First-principles data

With r2SCAN meta-GGA, we obtain for Mg diffusing interstitially in zirconium monocarbide (ZrC) (Fm3̄m) (remark: not checked against measurements) an Em (3D) of 1.54 eV and a dissolution energy of Mg at the rate-limiting saddle point (reference: bulk magnesium) of 8.26 eV.

Calculations on Re diffusing interstitially in tungsten mononitride (WN) (Pm3̄m) with optB86b-vdW on r²SCAN geometries (remark: not checked against measurements) yield an Em (3D) of 5.12 eV, a dissolution energy of Re at the rate-limiting saddle point (reference: bulk rhenium) of 6.43 eV, a relative energy of the true interstitial configuration, referenced to the most stable configuration with the atom on a host site of 0.23 eV and an Em for the direct interstitial mechanism, solute never residing on a host site of 9.16 eV.

With optB86b-vdW on r²SCAN geometries, we obtain for vacancy-mediated migration of Ir in tungsten carbide (WC) (P6̄m2) (substitutional on the C site, paired with V_C) (remark: not checked against measurements; activation energies built on it missed their lab check) a barrier to migration parallel to the (001) plane of 3.95 eV, an upper bound on the 3D migration barrier of 4.98 eV and an E_saddle,max (solute hops) − E_min (solute–vacancy pair) of 3.95 eV.

With DFT (PBEsol), we obtain for migration of interstitial B along the Σ3 (112) symmetric tilt grain boundary about [11̄0] in CsCl-structured NiAl (remark: not checked against measurements) an activation energy for migration along [11̄0] of 1.47 eV, an activation energy for migration along [111̄] of 1.75 eV, a lowest-direction migration energy relative to bulk of 1.32 eV and a migration barrier in the easiest direction minus the bulk's, plus the segregation energy of -0.50 eV.

Calculations on diffusion of the pair of substitutional Sb and a vacancy on Si sites along the (110) twin boundary in MnP-type NiSi with DFT (PBEsol) (remark: not checked against measurements) yield an activation energy for migration along [001] of 2.26 eV, an activation energy for migration along [11̄0] of 2.26 eV, a lowest-direction migration energy relative to bulk of 0.68 eV and a migration barrier in the easiest direction minus the bulk's, plus the segregation energy of -0.26 eV.

Calculations on vacancy-mediated migration of Cr in titanium trialuminide (TiAl₃) (I4/mmm) (from substitutional Cr on the Al sublattice plus an Al vacancy, the most stable pair having Cr on an Ti site) with RPBE on r²SCAN geometries (remark: not checked against measurements; an upper bound; activation energies built on it missed their lab check) yield a barrier to migration parallel to the (001) plane of 1.07 eV, an upper bound on the 3D migration barrier of 1.42 eV and an E_saddle,max (solute hops) − E_min (solute–vacancy pair) of 0.82 eV.

Calculations on diffusion of the pair of substitutional As and a vacancy on Si sites along the Σ5 (001) twist grain boundary in diamond-cubic Si (q = 0) with DFT (PBEsol) (remark: not checked against measurements) yield an activation energy for migration along [1̄30] of 1.96 eV.

With DFT (PBEsol), we obtain for Ag diffusing interstitially in C-type yttria (path: the lowest for long-range travel, charge +1) (remark: not checked against measurements) an activation energy for migration of 0.50 eV.

Calculations on Be migration by the vacancy mechanism in VN (P-6m2) (on V's site, paired with a vacancy of V) with PBEsol on r²SCAN geometries (remark: not checked against measurements; a structure wasn't relaxed in its final electronic state; activation energies built on it missed their lab check) yield a barrier to migration parallel to the (001) plane of 2.63 eV, an upper bound on the 3D migration barrier of 3.10 eV and an E_saddle,max (solute hops) − E_min (solute–vacancy pair) of 2.27 eV.

Calculations on V(Ta)-mediated Au(Ta) diffusion in rock-salt tantalum monocarbide (path: the lowest for long-range travel) with RPBE (remark: not checked against measurements) yield an activation energy for migration of 3.89 eV.

With optB86b-vdW on r²SCAN geometries, we obtain for vacancy-mediated migration of Rh in titanium monosilicide (TiSi) (Pnma) (on the Ti site, paired with a V_Ti, axes b < c < a) (remark: not checked against measurements; activation energies built on it missed their lab check) an Em along [010] of 3.19 eV, an upper bound on the 3D migration barrier of 3.63 eV and an E_saddle,max (solute hops) − E_min (solute–vacancy pair) of 1.92 eV.

With DFT (PBEsol), we obtain for the Si adatom on Mo/Si-terminated C11b MoSi2(110) (ideal cut) (remark: the same calculation in r2SCAN missed its lab check on pure metals' adatoms; this ideal face wouldn't be stable in equilibrium) an Em (∥ [1̄10]) of 0.65 eV and a diffusion barrier Em perpendicular to [1̄10] of 0.65 eV.

Calculations on Sc migration by the vacancy mechanism in NbSi2 (P6222) (on Nb's site, paired with a vacancy of Nb) with r2SCAN meta-GGA (remark: not checked against measurements; an upper bound; activation energies built on it missed their lab check) yield an Em along [001] of 4.77 eV, an upper bound on the 3D migration barrier of 4.96 eV and an E_saddle,max (solute hops) − E_min (solute–vacancy pair) of 4.73 eV.

Calculations on vacancy-mediated migration of Nb in Ru₂Al₃ (I4/mmm) (substitutional on the Al site, paired with V_Al) with r2SCAN meta-GGA (remark: not checked against measurements; a lower, disordered structure isn't counted; an upper bound; activation energies built on it missed their lab check) yield a barrier to migration parallel to the (001) plane of 1.36 eV, an upper bound on the 3D migration barrier of 4.00 eV and an E_saddle,max (solute hops) − E_min (solute–vacancy pair) of 1.17 eV.

Calculations on vacancy-mediated migration of Pt in titanium disilicide (TiSi₂) (Cmcm) (substituting for Si, with an Si vacancy partner, cell setting a < c < b) with r2SCAN meta-GGA (remark: not checked against measurements; activation energies built on it missed their lab check) yield a barrier to migration parallel to the (010) plane of 1.37 eV, an upper bound on the 3D migration barrier of 2.61 eV and an E_saddle,max (solute hops) − E_min (solute–vacancy pair) of 1.37 eV.

Calculations on vacancy-mediated migration of Pd in tungsten semicarbide (W₂C) (P3̄1m) (substitutional on the W site, paired with V_W) with RPBE on r²SCAN geometries (remark: not checked against measurements; activation energies built on it missed their lab check) yield an Em along [001] of 3.00 eV, an upper bound on the 3D migration barrier of 3.17 eV and an E_saddle,max (solute hops) − E_min (solute–vacancy pair) of 1.33 eV.